the Σ9 (114) twin boundary in B20 CoSi was studied in r2SCAN (remark: not checked against measurements; r2SCAN probably overstates its magnetism), where its work of separation equals 3.07 J/m².
the (44-83) twin boundary in WC-type TaN was studied in RPBE (remark: not checked against measurements; a lower structure may exist; may not be converged; the cut leaves faces that lie above the crystal's plain ones), where its work of separation equals 3.49 J/m².